crystal & space group & case & method & remark & result \\
\hline
4H-CSi & - & defect pair of Mg on the Si site and a missing Si atom & HSE06 & Mg_Si–v_Si can rearrange into a lower defect; v_Si can rearrange into a lower defect & E$_b$ (energy cost of separating the pair) for Fermi energy at the valence band edge 1.21 eV \\
monoclinic HfO$_2$ & No. 14 & defect pair of Sc on the Hf site and a Cu interstitial & PBE0 & - & E$_b$ (energy cost of separating the pair) for Sc$_{Hf}$′ + Cu$_{i}^{•••}$ -> (Sc$_{Hf}$-Cu$_{i}$)$^{••}$ 1.19 eV; E$_b$ (energy cost of separating the pair) for Sc$_{Hf}$′ + Cu$_{i}^{••}$ -> (Sc$_{Hf}$-Cu$_{i}$)$^{•}$ 0.90 eV; E$_b$ (energy cost of separating the pair) for Sc$_{Hf}$′ + Cu$_{i}^{•}$ -> (Sc$_{Hf}$-Cu$_{i}$)$^{×}$ 0.51 eV; E$_b$ (energy cost of separating the pair) for Sc$_{Hf}$′ + Cu$_{i}$′ -> (Sc$_{Hf}$-Cu$_{i}$)′′ 0.13 eV \\
diamond cubic Si & - & defect pair of substitutional Sn and a monovacancy & HSE06 & the host may rearrange around v_Si(-2) & E$_b$ (energy cost of separating the pair) for Fermi energy at the conduction band edge 1.31 eV \\
low quartz (O$_2$Si) & - & defect pair of Ge on the Si site and Ge on the Si site & PBE0 & Ge_Si–Ge_Si(-2) has rearranged away from the named sites; some electrons of Ge_Si–Ge_Si(-2) may be the host's own; the host may rearrange around Ge_Si–Ge_Si(-2) & E$_b$ (energy cost of separating the pair) for Ge$_{Si}$′ + Ge$_{Si}$′ -> (Ge$_{Si}$-Ge$_{Si}$)′′ 0.40 eV \\